r2SCAN meta-GGA predicts that A15 V3Au in Pm-3n (+0.5% uniaxial strain along [001]) has a mean density of states in a window of roughly ±0.2 eV centred on EF of 1.597 states/eV per atom, an energy relative to the unstrained structure of 0.329 meV/atom and an axial stress under uniaxial loading (tensile positive) of 1.668 GPa.
rev-vdW-DF2 gives W2VSnSe8 in P3m1 (on the lattice of W2VSnS8) an average nearest-neighbor distance of 2.546 Å and an average distance from the Se site to its 3 nearest neighbors of 2.547 Å.
r2SCAN meta-GGA predicts that Cu2SiSe3 in Cmc21, #36 has a strong optical absorption onset E_onset at 10 μm⁻¹ of 1.730 eV, a R at 589 nm of 30.44 %, a refractive index at 589 nm of 3.285, an extinction coefficient at 589 nm of 0.726, a refractive index at 193 nm of 2.245 and an extinction coefficient at 193 nm of 1.683.
HSE06 hybrid DFT predicts that MoZrTi2O8 in P422, #89 (under 1.5 GPa pressure) has a maximum local spin moment of 1.707 μB.